Simulation summary

Crystal & System & Theory & Remark & Core-level Zr 3d5/2 binding-energy shift (relative to the substrate's own line) [eV] \\
\hline
hydroxyl-covered monoclinic ZrO$_2$($\bar{1}$11) with a bridging OH density of 4.5 × 10¹⁴ cm⁻² & surface Zr atom (bonded to 6 O, and to C of the adsorbate; 1.6 Å below the adsorbate-free surface's top heavy atom) beside the adsorbed product of the step OH* + aniline → NHPh* + H2O, adsorbed at an areal density of 0.75/nm² & PBEsol ΔSCF on r2SCAN+rVV10 geometries & its lab check passed, but had no case like this; the product may have lower forms; less sure for a transition metal in a compound & -0.31 \\